With RPBE on r2SCAN geometries, we obtain for Fe in solid solution in RuTi (Pm-3m, No. 221) (Δμi ≤ 0 and vacancy E_f ≥ 0 as the only bounds on the rich limits, no limits from other compounds) (remark: the same calculation in r2SCAN missed its lab check; this route is in doubt) an activation energy for Ru-vacancy-mediated diffusion at equilibrium under Ru-rich conditions, referenced to the most stable site of 6.98 eV, a Ru-rich equilibrium activation enthalpy of diffusion via V_Ti, with its most stable site as the zero of energy of 4.48 eV, a Ti-rich equilibrium activation enthalpy of diffusion via V_Ru, with its most stable site as the zero of energy of 4.91 eV and an activation energy for Ti-vacancy-mediated diffusion at equilibrium under Ti-rich conditions, referenced to the most stable site of 8.34 eV.

Calculations on Cr in solid solution in RuSi (Pm-3m, No. 221) (Δμi ≤ 0 and vacancy E_f ≥ 0 as the only bounds on the rich limits, no limits from other compounds) with optB86b-vdW on r2SCAN geometries (remark: the same calculation in r2SCAN missed its lab check; may not be converged with the cell's size; this route is in doubt) yield an activation energy for Ru-vacancy-mediated diffusion at equilibrium under Ru-rich conditions, referenced to the most stable site of 4.87 eV and a Si-rich equilibrium activation enthalpy of diffusion via V_Ru, with its most stable site as the zero of energy of 4.26 eV.